Computed values

Calculations on the tantalum interstitial (Ta_{i}) in α-Al2O3 (charge +1, spin 1, about S6 symmetry, nucleus: Ta with 6 O at 2.15 Å and 2 Al at 2.30 Å, part of the defect and with the most spin) with HSE06 hybrid DFT (remark: transition-metal guests' couplings missed their lab check; much of the isotropic part may be the PAW potential's error; the PAW potential made test molecules' isotropic parts too large; the orbital term is left out, and may be large; the isotropic part lacks core polarization; in a test radical the isotropic part was over 25% off the all-electron value) yield an A(¹⁸¹Ta) principal component (smallest in magnitude) of -495 MHz, an intermediate-magnitude principal value of the ¹⁸¹Ta hyperfine coupling tensor of -495 MHz and a largest-magnitude principal value of A(¹⁸¹Ta) of -543 MHz.